- H3O⁺-promoted hydrolysis of the Si–N bond of the Si3N4 model cluster Si(NH2)2(OH)-NHSiH3 in water, no further explicit waters, etchant at 1 mol/L, associative path: PBE0-D3(BJ)/SMD//B3LYP-D4 (remark: this method missed its lab check; with so few waters the separated reactants lie too high, so the etchant seems too reactive) Gibbs free energy of the reactant complex relative to the separated reactants at 25 °C -94.7 kJ/mol, G(TS1) − G(separated reactants) for Si–O bond formation with H transfer at 25 °C -26.8 kJ/mol, relative free energy ΔG of the adduct IM1 at 25 °C (separated reactants taken as zero) -141.5 kJ/mol, relative free energy of the second transition structure (H transfer) at 25 °C, with the sum of the isolated reactants set to zero -27.6 kJ/mol, second-intermediate free energy referenced to the free reactants (adduct, 25 °C) -117.7 kJ/mol, relative Gibbs energy of TS3 (Si-N scission, 25 °C, separated reactants = 0) -96.7 kJ/mol
- amorphous In-Ga mixed oxide with a molar In-to-Ga ratio of 3:1, In atom (bonded to 6 O at 2.12 to 2.28 Å), pristine structure from quench run 3: HSE06 on r²SCAN geometries (remark: such values missed their lab check, which had only other elements; a learned potential made the glass) ¹¹⁵In quadrupolar coupling constant C_Q 231 MHz